{"compound": "SrAg3As2", "space_group": "C2/m", "method": "r²SCAN", "shear elastic modulus [GPa]": 24, "Young's modulus [GPa]": 64}
{"compound": "Cu3Se2S", "space_group": "Imm2", "method": "r²SCAN+rVV10", "net magnetic moment μ [μB per atom]": 0.00}